ordered Mg₀.₂Cd₀.₈Te in No. 119, point defect Fe_Mg
functional: r²SCAN+rVV10 with HSE06 band edges
(+1/0) level relative to the valence band maximum: 0.50 eV
(+1/0) level's depth below the conduction band minimum: 1.36 eV
(0/-1) level relative to the valence band maximum: 1.79 eV
(0/-1) level's depth below the conduction band minimum: 0.07 eV

BiScTe3 in R3m, Mg on Sc's site
functional: DD-RSH-CAM
(0/-1) level relative to the valence band maximum: 0.00 eV
(0/-1) level's depth below the conduction band minimum: 1.24 eV

spinel Sc₂CdSe₄, point defect Sc_Cd, in the growth limit that most favours this defect
functional: r²SCAN+rVV10 with HSE06 band edges
formation energy E_f of the defect with charge +1 for a Fermi level at the top of the valence band: -0.56 eV
formation energy E_f of the defect with charge 0 for a Fermi level at the top of the valence band: 0.78 eV

Nb₃Se₂S₂ in No. 176, random-alloy phase
functional: r2SCAN
average Nb–Se nearest-neighbor distance: 2.66 Å
average Nb–S nearest-neighbor distance: 2.56 Å

copper(II) hexafluorotitanate(001) surface in No. 2, terminated by half a plane of Cu, with 3 F beneath
functional: r2SCAN
surface energy σ: 0.4 J/m2

AlN, Li migration by the interstitial mechanism, wurtzite, charge +1
functional: HSE06
remark: this method missed its lab check
migration energy E_m parallel to [0 0 1]: 1.42 eV

CdSb₂(100) surface in No. 98, terminated by 2 Sb, with Sb beneath, from the bulk band edges
functional: HSE06
CBM depth below vacuum: 4.7 eV

InAsS₃ in No. 36, point defect S_As, in the growth limit that most favours this defect
functional: r²SCAN+rVV10 with HSE06 band edges
formation energy E_f of the defect with charge +1 for a Fermi level at the top of the valence band: 0.53 eV
formation energy E_f of the defect with charge 0 for a Fermi level at the top of the valence band: 1.03 eV
formation energy E_f of the defect with charge -1 for a Fermi level at the top of the valence band: 1.53 eV

indium monofluoride(100) surface in No. 129, InF-terminated, with InF beneath
functional: r²SCAN+rVV10
azimuthally averaged tensile surface stress: 0.2 N/m

monoclinic hafnium oxide in No. 14, nearest-neighbor N_O–Al_Hf pair
functional: r2SCAN
E(d = 4.6 Å) − E(nearest pair) for q = -2 (lowest found): -0.23 eV
E(d = 4.92 Å) − E(nearest pair) for q = -2 (lowest found): -0.17 eV

InHg₂AgTe₄(110) surface in No. 121, AgInTe₂-terminated, with Hg₂Te₂ beneath and, on the other side, Hg₂Te₂-terminated, with AgInTe₂ beneath
functional: r²SCAN+rVV10
surface energy averaged over both terminations: 0.33 J/m2
average isotropic surface stress (positive = tensile): 0.3 N/m

CdSe in P63mc, Ni on Cd's site, site 2a at 0 0 0
functional: r²SCAN+rVV10 with HSE06 band edges
PL FWHM (300 K, electron capture, initial charge +1): 0.27 eV

Al₂₀Cr₂U(100) surface in No. 227, terminated by 4 Al, with Al beneath and, on the other side, terminated by 2 Al, with UAl₄ beneath
functional: r2SCAN
surface energy averaged over both terminations: 1.26 J/m2
average isotropic surface stress (positive = tensile): 2.4 N/m

RbZn2(BO3)Cl2 in R32, interstitial H, in the growth that favours it most
functional: r²SCAN with HSE06 band edges
defect formation energy E^f for a mid-gap Fermi level: 1.30 eV

Zn3TeSe2 in Cc, Zn vacancy, site 4a at 0.02 0.24 0.5
functional: HSE06
(+2/0) level relative to the valence band maximum: 0.16 eV
(+2/0) level's depth below the conduction band minimum: 2.11 eV
(0/-2) level relative to the valence band maximum: 0.55 eV
(0/-2) level's depth below the conduction band minimum: 1.72 eV

monoclinic gadolinium oxide(100) surface, terminated by half a plane of O, with GdO beneath, from the bulk band edges
functional: r2SCAN
CBM depth below vacuum: 2.1 eV
experimental value: Gd2O3 (Ia-3): electron affinity = 2.5 eV

V₆GeSb(110) surface in No. 200, terminated by half a plane of GeSb, with 2 V beneath
functional: r2SCAN
surface energy averaged over both terminations: 2.38 J/m2
average isotropic surface stress (positive = tensile): 3.5 N/m

WBaS₄(001) surface in No. 14, S-terminated, with S and S beneath, from the bulk band edges
functional: r²SCAN+rVV10
CBM depth below vacuum: 4.5 eV

quartz (silica) in No. 154, nearest-neighbor F_O–B_Si pair
functional: HSE06
remark: shallow levels aren't counted
highest charge state in which the defect is stable: 0 e

HgCdTe2 in Pmn21, Te vacancy, site 2a at 0 0.08 0.37, in the growth that favours it most
functional: r²SCAN+rVV10 with HSE06 band edges
remark: further charges may be stable
defect formation energy E^f for a mid-gap Fermi level: 1.18 eV

diamond cubic Si in Fd-3m, Sb on Si's site next to interstitial H
functional: HSE06
binding energy E_b (positive means attraction) for Fermi level at the valence band maximum: -0.44 eV
binding energy E_b (positive means attraction) for Fermi level in the middle of the gap: 0.59 eV
binding energy E_b (positive means attraction) for Fermi level at the conduction band minimum: 1.04 eV
binding energy E_b (positive means attraction) for neutral defects: 1.54 eV

zinc oxysulfate in No. 11, point defect Cu_Zn, 2a site (0, 0, 0), most favorable growth conditions for the defect
functional: r²SCAN with HSE06 band edges
defect formation energy E^f for a mid-gap Fermi level: 0.21 eV

rutile SnO2 in P42/mnm, F on O's site next to N on O's site
functional: HSE06
remark: F_O–N_O(+6) can rearrange into a lower defect; F_O–N_O(+6) may not be converged; the host may rearrange around F_O–N_O(+6); N_O(+5) can rearrange into a lower defect; N_O(+5) may not be converged; the host may rearrange around N_O(+5)
binding energy E_b (positive means attraction) for Fermi level at the valence band maximum: -1.12 eV

Zr2WO4(PO4)2 in Pbcn, W vacancy
functional: r²SCAN with HSE06 band edges
unpaired electron count at charge -4: 0.00